DFT results

compound & symmetry & case & theory & remark & result \\
\hline
ZrTiV₂Si₂ & P4mm, tetragonal & in the unit cell of ZrTiTa₂Si₂ & DFT-HSE06 & without LO-TO splitting & highest zone-center phonon frequency 351 cm⁻¹ \\
Sn3NO4F3 & R3 & - & B1WC & - & calculated band gap 2.74 eV \\
WRuIr₂ & I4/mmm, tetragonal & - & DFT-PBEsol & - & resistivity times mean free path, ρλ (mean over directions) 8.165 10⁻¹⁶ Ω m²; resistivity times mean free path, ρλ (in the basal plane) 9.199 10⁻¹⁶ Ω m²; resistivity times mean free path, ρλ (along c) 6.665 10⁻¹⁶ Ω m²; Poisson's ratio (Hill average) 0.247; longitudinal speed of sound in a polycrystal 5.851 km/s; transverse speed of sound in a polycrystal 3.393 km/s \\
Ta₅Pt & C2/m, monoclinic & biaxially strained by +1.5% in the (100) plane & DFT-r2SCAN & - & lattice constant a 10.12 Å; lattice constant b 3.423 Å; lattice constant c 6.497 Å; density 17.21 g/cm³; mean distance to the nearest neighbour 2.831 Å; shortest distance from Ta to its first shell of neighbours 2.824 Å \\